DFT results

When the reaction Ge2H6(g) + H* → GeH3* + GeH4(g) (exchange with a surface group; the molecule's Ge atom gives one of its own H atoms to the leaving group, and takes the surface's) at a surface Si atom on strained Si(001)-2x1:H (+3.0% in-plane, negative for compression) (2.51 nm² cell) is calculated with HSE06-D3(BJ)//r²SCAN+rVV10 (remark: not checked against measurements), the adsorption energy before reaction (negative if bound) is -0.57 eV, the reaction energy (from the separated reactants to the separated products) is -0.25 eV, the reaction energy (from the separated reactants to the adsorbed products, before desorption) is -0.49 eV and the desorption energy of the gaseous product is 0.24 eV.

When the reaction Al(C2H5)2(acac)* → Al(C2H5)(acac)* + C2H5* on Al/Ir-terminated IrAl(110) (acac: acetylacetonate) is calculated with harmonic transition-state theory on rev-vdW-DF2 (remark: this method missed its lab check on barriers), the log10 of the backward rate constant in s⁻¹ (300 °C, per site at unit coverages) is 2.6 and the log10 of the reaction probability per collision from the gas (300 °C) is 0.0.

We ran r²SCAN with spin–orbit coupling + Boltzmann transport with a constant mean free path on Li2PdIn (space group #216) (r2SCAN structure) (remark: not checked against measurements) and found that its transverse orbital magnetoresistance Δρ/ρ (averaged over three axes, with field times mean free path at 100 T nm) is 0.38 %, its transverse orbital magnetoresistance Δρ/ρ (averaged over three axes, with field times mean free path at 1000 T nm) is 18 %, its longitudinal orbital magnetoresistance Δρ/ρ (averaged over three axes, with field times mean free path at 100 T nm) is 0.13 % and its longitudinal orbital magnetoresistance Δρ/ρ (averaged over three axes, with field times mean free path at 1000 T nm) is 6.0 %.

When substitutional selenium on the oxygen site in low quartz (SiO2) (net spin 1 μB at charge -1 and 0 μB at charge -2, in a metastable form at charge -1) is calculated with HSE06 (remark: one charge is never the lowest (negative U)), the mass-weighted displacement ΔQ between the charge states (-1/-2) is 3.86 amu^½ Å and the largest displacement of an atom between the charge states (-1/-2) is 0.32 Å.

When the reaction BH3* → BH2* + H* on Ir(111) precovered with 7.8 F per nm² (1.03 nm² cell) is calculated with rev-vdW-DF2 (remark: not checked against measurements), the reaction energy (each species adsorbed separately) is 0.18 eV.

We ran LAK on r²SCAN geometries on an O atom (bonded to 3 In and 1 Ga; 3.92 Å from the defect) at an O vacancy (charge 0; the missing O was bonded to 3 In and 1 Ga; nearest metals In at 2.1 Å, In at 2.1 Å, Ga at 2.2 Å, In at 2.4 Å and In at 2.6 Å) in amorphous In-Ga-Zn-O (In:Ga:Zn = 3:1:1) (remark: such values missed their lab check; a learned potential made the glass; it may ionize in a larger cell) and found that its quadrupole coupling C_Q of ¹⁷O is 1.91 MHz.

When an oxygen vacancy in HfSiO4 (space group #141) (net spin 0 μB at charge 0 and 1 μB at charge -1) is calculated with HSE06 (remark: one charge is never the lowest (negative U); such energies were too low in their lab check), the vertical photoionization energy (electron release from charge -1) is 2.47 eV and the vertical emission energy if radiative (hole capture at charge -1) is 4.77 eV.

We ran r²SCAN+rVV10 on the reaction Si-Si + HF → Si-F + H-Si of one molecule with one Si-Si bond in a-Si:H (10% H, H12Si108 cell) (at one 2.36 Å bond picked as typical, with the attacked Si bonded to 4 Si, and the leaving Si to 4 Si at angles of 88°, 102° and 111° to the bond, at the transition state) (remark: a learned potential made the glass; the highest of 2 saddles) and found that its Bader charge of the attacked Si is 0.14 e, its Bader charge of the leaving Si is -0.06 e, its Bader charge of the molecule's F is -0.75 e and its Bader charge of the transferred H is -0.01 e.

We ran LDA on tetragonal (P42/nmc) HfO2 co-doped with 12.5 at.% Y and 12.5 at.% Nb (cation basis) (stress-free, one quasi-random Hf24Y4Nb4O64 cell) (remark: the same calculation in r2SCAN+rVV10 missed its lab check) and found that its mean static permittivity (at fixed strain) is 35.4, its lowest principal static permittivity (at fixed strain) is 24.1, its middle principal static permittivity (at fixed strain) is 38.3 and its highest principal static permittivity (at fixed strain) is 43.8.

We ran PBEsol on 5-atom Sb cluster on clean W2N(001) in the tetragonal β-Mo2N structure type (lowest form found, unreacted with the surface) (remark: the same calculation in r2SCAN+rVV10 missed its lab check; the surface is metastable, as it has a lower form) and found that its binding energy per atom against isolated adatoms (positive if bound) is -0.59 eV, its energy to detach one atom as an isolated adatom is -0.33 eV, its binding energy per atom against free atoms (positive if bound) is 4.66 eV and its energy to split into adsorbed clusters of 3 and 2 atoms is 1.83 eV.

We ran harmonic transition-state theory on rev-vdW-DF2 on the Ru(CO)3* → Ru(CO)2* + CO* step on ruthenium/silicon-terminated CsCl-type RuSi(110) (remark: this method missed its lab check on barriers) and found that its log10 of the forward rate constant in s⁻¹ (200 °C) is 5.8, its log10 of the forward rate constant in s⁻¹ (300 °C) is 7.0, its log10 of the forward rate constant in s⁻¹ (400 °C) is 7.9 and its log10 of the backward rate constant in s⁻¹ (300 °C, per site at unit coverages) is 5.2.

We ran harmonic transition-state theory on RPBE//rev-vdW-DF2 on MoO2(C2H5)F(a) → MoO2F(a) + C2H5(a) on the molybdenum (110) surface and found that its log10 of the forward rate constant in s⁻¹ (200 °C) is 8.4, its log10 of the forward rate constant in s⁻¹ (300 °C) is 9.1, its log10 of the forward rate constant in s⁻¹ (400 °C) is 9.6 and its log10 of the backward rate constant in s⁻¹ (300 °C, per site at unit coverages) is 4.8.

We ran r²SCAN on ruthenium interstitial migration in Ta2C (space group #164) (remark: not checked against measurements; a lower, disordered structure isn't counted) and found that its migration barrier (within the (001) plane) is 2.30 eV, its migration barrier (in all three dimensions) is 3.21 eV and its solution energy at the highest saddle (against bulk Ru) is 8.94 eV.

We ran r²SCAN on an interstitial rhodium atom in α-Al2O3 (charge -1) (remark: such values missed their lab check, which had only other elements) and found that its initial-state Al 2p binding-energy shift from the perfect crystal (one atom 1.9 Å from the defect's centre) is -0.81 eV, its initial-state Al 2p binding-energy shift from the perfect crystal (one atom 2.0 Å from the defect's centre) is -0.21 eV, its initial-state Al 2p binding-energy shift from the perfect crystal (one atom 2.1 Å from the defect's centre) is -0.77 eV, its initial-state Al 2p binding-energy shift from the perfect crystal (one atom 2.3 Å from the defect's centre) is -0.89 eV and its initial-state Al 2p binding-energy shift from the perfect crystal (one atom 3.0 Å from the defect's centre) is 0.13 eV.

When ZrO2, polar orthorhombic phase (Pca21) ((111) film at -1% biaxial strain) is calculated with r²SCAN (remark: not checked against measurements), the mean static permittivity (at fixed strain) is 25.0, the static permittivity normal to the film (at fixed strain) is 25.8, the mean optical permittivity is 5.05, the static permittivity along the long axis a (at fixed strain) is 21.3, the static permittivity along b (at fixed strain) is 26.8 and the static permittivity along the polar axis c (at fixed strain) is 26.8.

When the sublimation Al2(dmae)2(Me)4(s) → Al2(dmae)2(Me)4(g) (molecular crystal, space group Pccn, 4 formula units per primitive cell, hypothetical packing copied from the In analogue) is calculated with r²SCAN+rVV10//rev-vdW-DF2 (remark: the same calculation in rev-vdW-DF2 missed its lab check on differences between like compounds), the static sublimation energy (no vibrations) is 126.5 kJ/mol and the sublimation enthalpy at 298 K is 121.8 kJ/mol.